{"compound": "3C-SiC", "space_group": "F-43m", "system": "Mn on C's site, charge +2, 3 unpaired electrons, Mn relaxed off the site, like an interstitial beside a vacancy, no free-carrier scattering, 1e20 defects/cm³", "method": "r²SCAN + T-matrix and Boltzmann transport", "remark": "this method missed its lab check on dopants that give free carriers; the defect's scattering is probably a little low; leaves out scattering by the defect's spin or reorientation; may not be converged in the phonon mesh", "300 K lattice thermal conductivity with phonon MFPs boundary-limited to 20 nm [W m-1 K-1]": 25.4, "300 K lattice thermal conductivity with phonon MFPs boundary-limited to 100 nm [W m-1 K-1]": 47.7, "300 K lattice thermal conductivity with phonon MFPs boundary-limited to 1000 nm [W m-1 K-1]": 72.7}